gas-phase EI fragmentation WHF2 + e⁻ → [WHF]⁺ + F + 2e⁻ by CCSD(T)//ωB97X-D3(BJ) (remark: not checked against measurements; a ground state's spin is unsure) → thermodynamic threshold energy at 0 K 14.14 eV
gas-phase dissociative electron attachment e⁻ + SnH2(iPr) → SnH2 + iPr⁻ by CCSD(T)//ωB97X-D3(BJ) (remark: not checked against measurements) → thermodynamic threshold energy at 0 K 1.66 eV
gas-phase dissociative ionization e⁻ + CH2C≡CH → C2H⁺ + CH2 + 2 e⁻, parent molecule: propargyl radical by CCSD(T)//ωB97X-D3(BJ) (remark: not checked against measurements) → thermodynamic threshold energy at 0 K 17.78 eV
formation of the FeBr(CO)⁺/Br⁻ ion pair in electron collisions with free FeBr2(CO) molecules by PBE0-D3(BJ)//ωB97X-D3(BJ) (remark: not checked against measurements) → thermodynamic threshold energy at 0 K 7.85 eV
gas-phase dissociative ionization e⁻ + SnMe2(OMe) → SnMe2 + OCH3⁺ (rearranged) + 2 e⁻ by B2GP-PLYP-D3(BJ)//ωB97X-D3(BJ) (remark: not checked against measurements) → thermodynamic threshold energy at 0 K 9.41 eV
gas-phase dissociative electron attachment e⁻ + GaMe(SMe) → Ga(SMe)⁻ + CH3 by r2SCAN-D4//ωB97X-D3(BJ) (remark: not checked against measurements) → thermodynamic threshold energy at 0 K 0.75 eV
the gas-phase dissociative ionization e⁻ + BaS → Ba⁺ + S + 2 e⁻ by ωB97M-V//ωB97X-D3(BJ) (remark: not checked against measurements) → thermodynamic threshold energy at 0 K 9.55 eV
gas-phase EI fragmentation CHBrI2 + e⁻ → [CHI2]⁺ + Br + 2e⁻ by ωB97M-V//ωB97X-D3(BJ) → thermodynamic threshold energy at 0 K 10.26 eV
gas-phase dissociative electron attachment e⁻ + GaMeI → GaI⁻ + CH3 by PBE0-D3(BJ)//ωB97X-D3(BJ) (remark: not checked against measurements) → thermodynamic threshold energy at 0 K 0.43 eV
dissociative (e,2e) reaction of gas-phase TaF4(OH) leading to neutral TaF3(OH) and the F⁺ ion by PBE0-D3(BJ)//ωB97X-D3(BJ) (remark: not checked against measurements) → thermodynamic threshold energy at 0 K 23.33 eV
the gas-phase dissociative electron attachment e⁻ + PHBr → PBr + H⁻ by B2GP-PLYP-D3(BJ)//ωB97X-D3(BJ) (remark: not checked against measurements) → thermodynamic threshold energy at 0 K 2.45 eV
gas-phase dissociative ionization e⁻ + guan → CH3CHNC(N(CH3)2)NCH(CH3)2⁺ + CH3 + 2 e⁻, parent molecule: the neutral radical of the N,N'-diisopropyl-2-dimethylamidoguanidinato ligand by PBE0-D3(BJ)//ωB97X-D3(BJ) (remark: not checked against measurements) → thermodynamic threshold energy at 0 K 8.10 eV